Calculated properties

r2SCAN, with a whole hole gives (SF3)(BF4) [P212121] (element: S, hole: whole) a position of the first maximum in the first derivative of the full-core-hole S K-edge XAS spectrum of 2477.6 eV, an energy of the first absorption maximum at the sulfur K edge in the full-core-hole (FCH) approximation of 2478.0 eV, an absorption cross-section at the first S K-edge peak with a full core hole of 1.402 Mb and a S K-edge XANES main peak position with a full core hole of 2478.0 eV.